Calculated properties

Formula	Space group	System	Method	Result
orthorhombic barium monoferrite (BaFe₂O₄)	Cmc2₁, #36	T/K = 600	r2SCAN+U	cubic forces at classical thermal displacements percent of harmonic 27; four phonon percent of heat carrying phonons scattering 15; tunnelling percent of conductivity 35
tetragonal actinium oxybromide (AcOBr)	P4/nmm, #129	mobile holes (h⁺)	r2SCAN + spin-orbit coupling	Seebeck coefficient at 600 K (doping 1e+18 per cm³) 675 μV/K; Seebeck coefficient at 600 K (doping 1e+19 per cm³) 478 μV/K; Seebeck coefficient at 600 K (doping 1e+20 per cm³) 294 μV/K; Seebeck coefficient at 600 K (doping 1e+21 per cm³) 153 μV/K